Computed values

Task: estimate the RPBE on r2SCAN+rVV10 geometries result for a shorted capacitor of polar (Pca21) HfO2 (001) between Ti-ended TiN(111) electrodes (8 cation planes thick, rock-salt TiN strained to fit the film, abrupt single-domain model, polarization counted from cubic fluorite, with 1/2 O removed and 1/2 N added for each outermost cation at its top interface, polarized toward the top interface) (remark: the same calculation in HSE06 missed its lab check; a band edge is near the Fermi level in r2SCAN+rVV10, so carriers may spill into the film; electrons in the film probably pin an interface's barrier).
Answer: EC − EF at the interface that the polarisation points away from 0.96 eV, conduction-band offset from the electrode Fermi level (P toward the interface) 0.26 eV, depth of the valence-band maximum below the electrode Fermi level (P away from the interface) 3.57 eV and Φp (P pointing toward the interface) 4.26 eV

Task: estimate the PBEsol on r2SCAN+rVV10 geometries result for a shorted capacitor of polar (Pca21) Hf0.5Zr0.5O2 (001) between Ti-ended TiN(111) electrodes (8 cation planes thick, ordered alloy, rock-salt TiN strained to fit the film, abrupt single-domain model, polarization counted from cubic fluorite, with 1/2 N added for each outermost cation at its top interface, polarized toward the top interface) (remark: the same calculation in HSE06 missed its lab check; a band edge is near the Fermi level in r2SCAN+rVV10, so carriers may spill into the film; electrons in the film probably pin an interface's barrier).
Answer: conduction-band offset from the electrode Fermi level (P toward the interface) 0.24 eV